At the hybrid DFT (HSE06) level, Sn on Zr's site in monoclinic ZrO2 in P21/c (charge +1, spin 1/2, about C1 symmetry, nucleus: Zr with 7 O at 2.04 to 2.25 Å, 2.22 Å from the atom with the most spin) shows a ⁹¹Zr nuclear quadrupole coupling constant (NQCC) of -17.8 MHz, a nuclear quadrupole coupling asymmetry η of 0.89, a net spin within the atom's Voronoi cell of -0.012 electrons, a local s-channel spin population (PAW-sphere projection) of -0.002 electrons, an integrated p spin density inside the atomic PAW sphere of -0.001 electrons and a d-projected spin magnetization within the atom's PAW sphere of -0.009 electrons.